Simulation summary

heavily lead-doped GaN (P63mc, 2.78% of the gallium replaced, 1.2×10²¹ dopant atoms/cm³), neutral dopants in a periodic supercell, lattice constants fixed at the undoped r2SCAN values, 3m site symmetry
functional: r2SCAN meta-GGA
remark: not checked against measurements
mean bond distance between the lead atom and its first neighbours: 2.223 Å
shortest bond length around Pb: 2.212 Å
longest Pb nearest-neighbor bond length: 2.257 Å
off-centre displacement of lead: 0.04 Å
total magnetic moment per dopant: 0.93 μB
average bond length of the replaced host atom before doping: 1.948 Å